a-InGaZnO4, In atom (neighbours O at 2.05, 2.10, 2.17, 2.19 and 2.21 Å; nearest metal Ga at 2.97 Å; 2.49 Å from the defect) at an O vacancy (charge +1; the missing O was bonded to 3 In and 1 Zn; nearest metals In at 1.8 Å, Zn at 1.9 Å, In at 2.5 Å, In at 2.6 Å and Ga at 3.5 Å) / LAK on r2SCAN geometries (remark: a learned potential made the glass; this form is never the stable one in HSE06) / spin-up minus spin-down s-electron count in the atomic PAW sphere: -0.001 electrons / p component of the local spin magnetization in the PAW sphere: -0.001 electrons / local d spin magnetization in the PAW sphere: 0.001 electrons